Calculated properties

dimerized silicon (100)-(2×1) with one Si–H bond per dimer atom, reaction Si-H* + Ge2H6 → Si-GeH3* + GeH4 (ligand exchange on a hydrogen-ended surface; GeH3 = germyl), 1.18 nm² cell
functional: r2SCAN+rVV10
outward dipole moment of the cell at the transition state relative to the unreacted surface: 0.06 e Å
Hirshfeld charge on the reacting Si atom in the transition state: 0.08 e
Hirshfeld charge on the reacting H atom in the transition state: -0.08 e
change in outward dipole moment per cell from the pre-reaction to the post-reaction surface (any gaseous product removed): -0.12 e Å